Simulation summary

Compound, Case, Functional, Remark, Isotope shift of the harmonic wavenumber (⁶Li in place of ⁷Li at the defect's Li) [cm-1]
α-GaN, "Mn on the Ga site adjacent to Li on the Ga site, charge 0, Cs symmetry, local vibrational mode: the 3rd highest of 7, mostly of atoms other than the defect's Li, in a phonon gap", r²SCAN, "its lab check passed, but had no case like this", 1.6